First-principles data

Within optB86b-vdW on r²SCAN geometries, K on the Mo site (KMo) in AlMo3 (Pm-3n) (remark: not checked against measurements) is found to have a solution energy (against bulk K and bulk Mo) of 6.63 eV.

Mg on Re's site in Re (P63/mmc) was studied in optB86b-vdW on r²SCAN geometries (remark: not checked against measurements), where its solution energy (against bulk Mg) equals 1.51 eV.

Os on the Ru site (OsRu) in TiRu (Pm-3m) (Δμi ≤ 0 and vacancy E_f ≥ 0 as the only bounds on the rich limits, no limits from other compounds) was studied in PBEsol on r²SCAN geometries (remark: not checked against measurements), where its solution energy (Ru-rich, Os from bulk Os) equals 0.10 eV and its solution energy (Ti-rich, Os from bulk Os) equals -1.41 eV.

Sb on the N site (SbN) in AlTi2N (P6_3/mmc) was studied in optB86b-vdW on r²SCAN geometries (remark: not checked against measurements), where its solution energy (against bulk Sb and N2) equals 9.54 eV.

Zr on Si's site in TiSi2 (Cmcm) (the lowest of the inequivalent sites) was studied in optB86b-vdW on r²SCAN geometries (remark: not checked against measurements), where its solution energy (against bulk Zr and bulk Si) equals 0.94 eV.

Ti on the Si site (TiSi) in palladium silicide (P-62m) (energetically preferred site among the inequivalent ones) was studied in optB86b-vdW on r²SCAN geometries (remark: not checked against measurements), where its solution energy (against bulk Ti and bulk Si) equals 0.53 eV.

Within optB86b-vdW on r²SCAN geometries, vanadium on the Ti site in titanium diboride (P6/mmm) (remark: not checked against measurements; may not be converged with the cell's size) is found to have a solution energy (against bulk V and bulk Ti) of 1.05 eV.

Within DFT-r2SCAN, Li on the Si site (LiSi) in dinickel silicide (Pnma) (remark: not checked against measurements) is found to have a solution energy (against bulk Li and bulk Si) of 0.96 eV.